First-principles data

the gas-phase protolysis V(N(CH3)2)4 + HCOOH → V(N(CH3)2)3(HCOO) + HN(CH3)2 by PBE0-D3(BJ)//ωB97X-D3(BJ) (remark: the same calculation in ωB97M-V missed its lab check on activation energies) -> enthalpy of activation at 298 K (doublet pathway, from separated reactants) -34.7 kJ mol⁻¹
gas-phase ligand exchange between MoO2F2 and SiH(CH3)3 to form MoH(O)2F and SiF(CH3)3 by CCSD(T)//ωB97X-D3(BJ) (remark: not checked against measurements; its basis overbinds saddles with such heavy atoms, so the barrier is probably too low) -> ΔH‡(298 K) relative to separated reactants on the singlet surface 36.9 kJ mol⁻¹
oxidative addition RhCl(PF3)(g) + HBr(g) → RhHBrCl(PF3)(g) by PW6B95-D3(BJ)//ωB97X-D3(BJ) (remark: the same calculation in ωB97M-V missed its lab check on activation energies) -> 298 K activation enthalpy for the triplet channel measured from the separated-reactant asymptote -6.8 kJ mol⁻¹
gas-phase reaction of PtCl2(CO)2 with (CH3)2NNH2 to form Pt(CH3N(CH3)NH)Cl(CO)2 by proton transfer and HCl elimination by r2SCAN-D4//ωB97X-D3(BJ) (remark: the same calculation in ωB97M-V missed its lab check on activation energies) -> ΔH‡(298 K) relative to separated reactants on the singlet surface 109.1 kJ mol⁻¹
gas-phase proton-transfer reaction MoF5 + CH3OH → Mo(CH3O)F4 + HF by CCSD(T)//ωB97X-D3(BJ) (remark: the same calculation in ωB97M-V missed its lab check on activation energies; its basis overbinds saddles with such heavy atoms, so the barrier is probably too low) -> enthalpy of activation at 298 K (doublet pathway, from separated reactants) -30.6 kJ mol⁻¹
the gas-phase protolysis MoBr4 + CH3OH → Mo(CH3O)Br3 + HBr by PW6B95-D3(BJ)//ωB97X-D3(BJ) (remark: the same calculation in ωB97M-V missed its lab check on activation energies; the saddle lies below the separated products) -> 298 K activation enthalpy for the triplet channel measured from the separated-reactant asymptote 14.6 kJ mol⁻¹
AlH(CH3)2(g) + HN(CH3)2(g) → AlH(N(CH3)2)(CH3)(g) + CH4(g) by PBE0-D3(BJ)//ωB97X-D3(BJ) (remark: the same calculation in ωB97M-V missed its lab check on activation energies) -> ΔH‡(298 K) relative to separated reactants on the singlet surface -5.1 kJ mol⁻¹
gas-phase abstraction ScCp2Cl + SiCl3 → ScCp2 + SiCl4 by PBE0-D3(BJ)//ωB97X-D3(BJ) (remark: the same calculation in ωB97M-V missed its lab check on activation energies; the saddle lies below the separated products) -> enthalpy of activation at 298 K (doublet pathway, from separated reactants) -60.1 kJ mol⁻¹
homogeneous gas-phase silylation step HfF4 + SiHCl3 → Hf(SiCl3)F3 + HF by r2SCAN-D4//ωB97X-D3(BJ) (remark: not checked against measurements; the saddle lies below the separated products) -> ΔH‡(298 K) relative to separated reactants on the singlet surface 185.1 kJ mol⁻¹
gas-phase ligand exchange between RuCl4 and GeH4 to form RuHCl3 and GeH3Cl by r2SCAN-D4//ωB97X-D3(BJ) (remark: not checked against measurements; a ground state's spin is unsure; spin-contaminated) -> ΔH‡(298 K) relative to separated reactants on the singlet surface 42.1 kJ mol⁻¹
gas-phase oxidative addition of H2O to Cu(acac) giving CuH(acac)(OH), acac: acetylacetonate by CCSD(T)//ωB97X-D3(BJ) (remark: the same calculation in ωB97M-V missed its lab check on activation energies; its basis overbinds saddles with such heavy atoms, so the barrier is probably too low) -> ΔH‡(298 K) relative to separated reactants on the singlet surface 73.1 kJ mol⁻¹
gas-phase proton-transfer reaction Si(CH3)3(OCH3) + CH3OH → Si(CH3)2(OCH3)2 + CH4 by CCSD(T)//ωB97X-D3(BJ) (remark: the same calculation in ωB97M-V missed its lab check on activation energies) -> ΔH‡(298 K) relative to separated reactants on the singlet surface 164.3 kJ mol⁻¹
the gas-phase ligand exchange TaI5 + SiCl4 → TaClI4 + SiCl3I by ωB97M-V//ωB97X-D3(BJ) (remark: not checked against measurements) -> ΔH‡(298 K) relative to separated reactants on the singlet surface 93.2 kJ mol⁻¹
gas-phase abstraction Ru(cymene)(chd) + CH3 → Ru(cyclo[C(CH(CH3)2)CHCHC(CH2)CHCH])(chd) + CH4, chd: 1,3-cyclohexadiene, cymene: p-cymene by ωB97M-V//ωB97X-D3(BJ) (remark: this method missed its lab check on activation energies) -> enthalpy of activation at 298 K (doublet pathway, from separated reactants) 43.4 kJ mol⁻¹
CpRh(C4H6) + CH3SH gas-phase protolysis to Rh(CH2CHCHCH2)(CH3S) + CpH by ωB97M-V//ωB97X-D3(BJ) (remark: this method missed its lab check on activation energies; the saddle lies below the separated products; part of the path wasn't followed, so the barrier may be higher) -> ΔH‡(298 K) relative to separated reactants on the singlet surface 99.9 kJ mol⁻¹
the gas-phase silylation CoCl2 + SiHCl3 → Co(SiCl3)Cl + HCl by ωB97M-V//ωB97X-D3(BJ) (remark: not checked against measurements; the saddle lies below the separated products) -> enthalpy of activation at 298 K relative to the separated reactants on the quartet path 131.8 kJ mol⁻¹
the gas-phase oxidative addition WCp2 + SiH2Cl2 → W(SiH2Cl)Cp2Cl by PBE0-D3(BJ)//ωB97X-D3(BJ) (remark: the same calculation in ωB97M-V missed its lab check on activation energies; strong spin-orbit coupling is left out) -> 298 K activation enthalpy for the triplet channel measured from the separated-reactant asymptote -6.3 kJ mol⁻¹
the gas-phase reaction CoCp2 + SiCl(OSiH3)3 → CoCpCl + Si(OSiH3)3(cyclo[CHCHCHCHCH]), second reactant: a molecular model of a chloride; surface modeled: silica by ωB97M-V//ωB97X-D3(BJ) (remark: not checked against measurements; part of the path wasn't followed, so the barrier may be higher) -> enthalpy of activation at 298 K (doublet pathway, from separated reactants) 149.6 kJ mol⁻¹
gas-phase ligand exchange between SiHCl3 and SiF4 to form SiHCl2F and SiClF3 by CCSD(T)//ωB97X-D3(BJ) (remark: not checked against measurements) -> ΔH‡(298 K) relative to separated reactants on the singlet surface 177.4 kJ mol⁻¹
gas-phase abstraction step Al(CH3CH(CH3)O)(CH3)2 + O → Al(CH3CH(CH2)O)(CH3)2 + OH by r2SCAN-D4//ωB97X-D3(BJ) (remark: the same calculation in ωB97M-V missed its lab check on activation energies; the saddle lies below the separated products) -> 298 K activation enthalpy for the triplet channel measured from the separated-reactant asymptote -191.0 kJ mol⁻¹
gas-phase ligand exchange Rh(hfac)(CO)2 + SiH2Cl2 → RhH(CO)2 + SiHCl2OC(CF3)(CHC(CF3)(O)), hfac: hexafluoroacetylacetonate by PW6B95-D3(BJ)//ωB97X-D3(BJ) (remark: not checked against measurements; the saddle lies below the separated products) -> ΔH‡(298 K) relative to separated reactants on the singlet surface 78.6 kJ mol⁻¹
the gas-phase protolysis WOCl4 + CH3CH(CH3)OH → WO(CH3CH(CH3)O)Cl3 + HCl by ωB97M-V//ωB97X-D3(BJ) (remark: this method missed its lab check on activation energies) -> ΔH‡(298 K) relative to separated reactants on the singlet surface -14.5 kJ mol⁻¹
the gas-phase oxidative addition Ir(Me-amd)(CO) + H2O → IrH(Me-amd)(OH)(CO), Me-amd: N,N'-dimethylacetamidinate by PW6B95-D3(BJ)//ωB97X-D3(BJ) (remark: the same calculation in ωB97M-V missed its lab check on activation energies) -> ΔH‡(298 K) relative to separated reactants on the singlet surface -32.9 kJ mol⁻¹
the gas-phase protolysis MoO2(acac)2 + (CH3)3CNH2 → MoO2((CH3)3CNH)(acac) + Hacac, Hacac: acetylacetone (enol), acac: acetylacetonate by PW6B95-D3(BJ)//ωB97X-D3(BJ) (remark: the same calculation in ωB97M-V missed its lab check on activation energies; the saddle lies below the separated products) -> ΔH‡(298 K) relative to separated reactants on the singlet surface 16.0 kJ mol⁻¹
gas-phase reaction MoCp2 + Si(OH)(OSiH3)3 → MoH(OSi(OSiH3)3)Cp2, second reactant: a molecular model of a lone silanol; surface modeled: silica by r2SCAN-D4//ωB97X-D3(BJ) (remark: not checked against measurements) -> 298 K activation enthalpy for the triplet channel measured from the separated-reactant asymptote 46.4 kJ mol⁻¹
gas-phase protolysis MoCp2Cl2 + CH3OH → Mo(CH3O)CpCl2 + CpH by ωB97M-V//ωB97X-D3(BJ) (remark: this method missed its lab check on activation energies; spin-contaminated) -> ΔH‡(298 K) relative to separated reactants on the singlet surface 127.6 kJ mol⁻¹
gas-phase abstraction Pt(MeCp)(CH3)3 + O → Pt(cyclo[C(CH2)CHCHCHCH])(CH3)3 + OH by PBE0-D3(BJ)//ωB97X-D3(BJ) (remark: the same calculation in ωB97M-V missed its lab check on activation energies) -> 298 K activation enthalpy for the triplet channel measured from the separated-reactant asymptote -13.3 kJ mol⁻¹
oxidative addition Pt(CH2CHCH2)2(g) + SiHCl3(g) → PtH(CH2CHCH2)2(SiCl3)(g) by ωB97M-V//ωB97X-D3(BJ) (remark: this method missed its lab check on activation energies) -> ΔH‡(298 K) relative to separated reactants on the singlet surface 28.9 kJ mol⁻¹
the gas-phase ligand exchange Ru(C2H5)Cp(CO)2 + SiH(CH3)3 → RuHCp(CO)2 + Si(CH2CH3)(CH3)3 by PBE0-D3(BJ)//ωB97X-D3(BJ) (remark: not checked against measurements; part of the path wasn't followed, so the barrier may be higher) -> ΔH‡(298 K) relative to separated reactants on the singlet surface 177.3 kJ mol⁻¹
gas-phase ligand exchange between AlH(C2H5)2 and SiH4 to form AlH2(C2H5) and SiH3CH2CH3 by r2SCAN-D4//ωB97X-D3(BJ) (remark: not checked against measurements) -> ΔH‡(298 K) relative to separated reactants on the singlet surface 70.3 kJ mol⁻¹
gas-phase reaction of WBr5 with (CH3)3CNH2 to form W((CH3)3CNH)Br4 by proton transfer and HBr elimination by PW6B95-D3(BJ)//ωB97X-D3(BJ) (remark: the same calculation in ωB97M-V missed its lab check on activation energies; strong spin-orbit coupling is left out) -> enthalpy of activation at 298 K (doublet pathway, from separated reactants) 20.1 kJ mol⁻¹
gas-phase proton-transfer reaction GeClI3 + HI → GeI4 + HCl by PBE0-D3(BJ)//ωB97X-D3(BJ) (remark: the same calculation in ωB97M-V missed its lab check on activation energies) -> ΔH‡(298 K) relative to separated reactants on the singlet surface 118.0 kJ mol⁻¹